Calculated properties

(1̄11) facet of monoclinic HfO₂ bearing 2.3 terminal and 6.9 bridging chlorine atoms per square nanometer, tricarbonyl(trimethylenemethane)ruthenium adsorbed, 1.31 nm² cell
functional: r2SCAN+rVV10
remark: not checked against measurements; includes the strain of a crowded layer
molecular adsorption energy (negative if bound): -0.51 eV

clean (0001) surface of ruthenium, reaction [C4H9S]* + CoCp(CO)2 → C5H5* + [C4H9S]Co(CO)2 (CoCp(CO)2 = dicarbonyl(cyclopentadienyl)cobalt) at a full inhibitor layer of butanethiol (bound by BuSH → C4H9S* + ½ H2; 5.7 per nm²), 1.57 nm² cell, gas at 10 Pa
functional: transition-state theory on optB88-vdW//r2SCAN+rVV10
remark: not checked against measurements; a higher saddle may lie on the way; an inhibitor lifts off the surface, over an unknown barrier; from a constrained structure, not a true saddle; includes a rearrangement of the surface; other bonds change too; the products lie above the transition state; the top may be a constrained point on the way into the layer; with estimated vibrations
log10 of the rate constant of the reaction from the adsorbed state in s⁻¹ (250 °C): -12.4

W(110)-(2×1)-O (0.5 ML, threefold hollow sites), bis(cyclopentadienyl)ruthenium adsorbed, 1.13 nm² cell
functional: rev-vdW-DF2//r2SCAN+rVV10
remark: not checked against measurements
molecular adsorption energy (negative if bound): -0.62 eV

a-SiO₂ with a surface OH coverage of 4.1 per nm², reaction [C8H17O3P]H* + MoO2Cl2 → [C8H17O3P]MoO2Cl* + HCl at a full inhibitor layer of octylphosphonic acid (bound by OctPO3H2 + OH* → PC8H18O3* + H2O; 4.1 per nm²), 1.45 nm² cell, gas at 10 Pa
functional: transition-state theory on rev-vdW-DF2//r2SCAN+rVV10
remark: not checked against measurements; an unconfirmed saddle; one patch of a glass that a learned potential made; the slab has a lower form; with estimated vibrations
Arrhenius activation energy of the reaction from the adsorbed state (400 °C): 0.91 eV
log10 of the rate constant of the reaction from the adsorbed state in s⁻¹ (400 °C): 4.7
log10 of the reaction probability per collision (400 °C): -9.6

bare Cu(100), reaction Ru(tmm)(CO)3 → Ru(tmm)(CO)2* + CO* (Ru(tmm)(CO)3 = tricarbonyl(trimethylenemethane)ruthenium) at a full inhibitor layer of butanethiol (bound by BuSH → C4H9S* + ½ H2; 5.9 per nm²), 1.01 nm² cell, gas at 10 Pa
functional: transition-state theory on optB88-vdW//r2SCAN+rVV10
remark: not checked against measurements; a higher saddle may lie on the way; a product has no bond to the surface, and might desorb; a surface atom is drawn up, over an unknown barrier; an unconfirmed saddle; with estimated vibrations
log10 of the reverse rate constant in s⁻¹ (250 °C): 6.9

bare (100) face of TiN, MoCl5 adsorbed on a full inhibitor layer of benzaldehyde (bound by benzaldehyde → benzaldehyde*; 2.2 per nm²), less one molecule per cell,, 1.78 nm² cell, gas at 10 Pa
functional: transition-state theory on optB88-vdW//r2SCAN+rVV10
remark: not checked against measurements; its electronic state is in doubt; the inhibitors move aside, over an unknown barrier; with estimated vibrations
log10 of the equilibrium fractional coverage by the intact molecule, ignoring reactions (400 °C): 0.0

a-Si₃N₄ slab terminated by NH₂ (4.3 nm⁻²) and NH (4.3 nm⁻²), reaction N-[C6H12BO2]* + HfCl4 → N-HfCl3* + [C6H12BO2]Cl at a full inhibitor layer of pinacolborane (bound by HBpin + H* → BC6H12O2* + H2; 1.7 per nm²), 1.16 nm² cell
functional: r2SCAN+rVV10
remark: not checked against measurements; its edge-sharing tetrahedra may be unusually reactive; one patch of a glass that a learned potential made; the slab has a lower form
reaction energy (from the separated reactants to the adsorbed products): -1.13 eV
reaction energy (from the separated reactants to the separated products): -0.18 eV

amorphous Al2O3 with 7.2 OH per nm², reaction C8H11O2Si* + H2 → C8H12O2Si + H* at a full inhibitor layer of trimethoxy(phenyl)silane (bound by SiPh(OMe)3 + H* → SiC8H11O2* + CH4O; 1.8 per nm²), 1.11 nm² cell, gas at 10 Pa
functional: transition-state theory on r2SCAN+rVV10
remark: this method missed its lab check on layers' densities and losses; a higher saddle may lie on the way; one patch of a glass that a learned potential made; the slab has a lower form
log10 of the net rate per site in s⁻¹, ignoring competing reactions (150 °C): -21.6
log10 of the net rate per site in s⁻¹, ignoring competing reactions (250 °C): -17.1
log10 of the net rate per site in s⁻¹, ignoring competing reactions (350 °C): -14.1
log10 of the net rate per site in s⁻¹, ignoring competing reactions (450 °C): -11.9

clean (110) surface of molybdenum, MoF6 adsorbed on a full inhibitor layer of butanethiol (bound by BuSH → C4H9S* + ½ H2; 5.9 per nm²), less one molecule per cell,, 1.54 nm² cell
functional: optB88-vdW//r2SCAN+rVV10
remark: not checked against measurements
molecular adsorption energy (negative if bound): -2.07 eV

disordered RuO2 layer on Ru(0001), with 3.8 OH per nm² (a model of ruthenium's native oxide), carrying the product of WF6 → WF5* + F* (with further changes of bonds), reaction WF5* + H2 → WHF4* + HF, 1.57 nm² cell, gas at 10 Pa
functional: transition-state theory on rev-vdW-DF2//r2SCAN+rVV10
remark: not checked against measurements; its electronic state is in doubt; one patch of a glass that a learned potential made; the precursor's own reaction is doubtful
Arrhenius activation energy of the reaction from the adsorbed state (250 °C): 1.52 eV
log10 of the rate constant of the reaction from the adsorbed state in s⁻¹ (250 °C): -3.8
log10 of the reverse rate constant in s⁻¹ (250 °C): 10.5
log10 of the reaction probability per collision (250 °C): -17.1